## BaSrCa₂Rh (P4/mmm, tetragonal)
r2SCAN results
volume-normalised absorption cross-section of a small spherical particle in water over 400–700 nm: 31 μm²/μm³
volume-normalised absorption cross-section of a small spherical particle in water over 700–1350 nm: 9.5 μm²/μm³